DFT results

When KTaO3 (Pm-3m) is calculated with rVV10, the calculated energy band gap is 2.16 eV. Experimentally, it has a band gap of 3.5 eV (perovskite).
We ran rSCAN on β-zirconium (No. 229) (at 1 GPa) and found that its calculated energy band gap is 0.00 eV. When Zr (β (bcc), Im-3m) at ambient pressure is measured, the band gap is 0 eV (metallic, no gap).
When InGa2BN4 (No. 6) is calculated with GW (G₀W₀@PBE), the calculated energy band gap is 2.21 eV.
We ran B3LYP on aluminum sulfide (No. 148) and found that its calculated energy band gap is 3.64 eV. In experiments on Al2S3 (P61), the band gap is 4.1 eV.